Simulation summary

cubic scandium sesquioxide, Mg interstitial
functional: DD-RSH-CAM
remark: further charges may be stable
charge-state transition level (+/2+) referenced to the VBM: 5.79 eV
charge-state transition level (+/2+) under the CBM: 1.50 eV
charge-state transition level (0/+) referenced to the VBM: 6.16 eV
charge-state transition level (0/+) under the CBM: 1.13 eV

BKLi2O3 (space group Pnma, orthorhombic), (100) slab, K termination above O, from the bulk band edges
functional: DFT (r2SCAN)
valence band maximum below the vacuum level: 4.57 eV

LiNbO3-type ZnTiO3 (space group R3c), F on O's site, in the growth that favours it most
functional: r2SCAN with HSE06 band edges
remark: further charges may be stable
defect formation energy E^f for a mid-gap Fermi level: -0.73 eV

Ba3S7Sb2 (space group C2/c, monoclinic), S monovacancy, site 8f at 0.05 0.25 0.18
functional: r2SCAN+rVV10 with HSE06 band edges
remark: further charges may be stable
charge-state transition level (2-/0) referenced to the VBM: 1.41 eV
charge-state transition level (2-/0) under the CBM: 1.38 eV